## MgBe2N2 in P-3m1, under uniaxial strain of -0.5% in the [0001] direction
GGA-PBEsol results
remark: without LO-TO splitting
highest phonon wavenumber at q = 0 (without LO–TO splitting): 794 cm-1